Within HSE06-D3(BJ)//r²SCAN+rVV10 with a CCSD(T) cluster correction, the reaction SnCl4(g) + H* → SnCl3* + HCl(g) (exchange with a surface group; the two bonds swap partners) at a surface Si atom on H-passivated Si(110) (A = 1.25 nm² per surface cell) (remark: not checked against measurements) is found to have an adsorption energy before reaction (negative if bound) of -0.42 eV, an E_rxn (separated products vs. separated reactants) of -0.20 eV, an energy of the adsorbed products relative to the separated reactants, before desorption of -0.45 eV and a desorption energy of the volatile product of 0.25 eV.

Within r²SCAN+rVV10, the reaction O-AlMe(OiPr)* + O → O-Al(OiPr)(CH2)* + OH (hydrogen abstraction by a radical; following O-H* + AlMe2(OiPr) → O-AlMe(OiPr)* + CH4; the grafted Al is bonded to one O and one OH of the surface) on α-cristobalite SiO2(101) with 4.9 single silanols per nm² (1.63 nm² cell) (remark: not checked against measurements) is found to have an adsorption energy before reaction (negative if bound) of -0.13 eV, an E_rxn (separated products vs. separated reactants) of -0.25 eV, an energy of the adsorbed products relative to the separated reactants, before desorption of -0.49 eV and a desorption energy of the volatile product of 0.23 eV.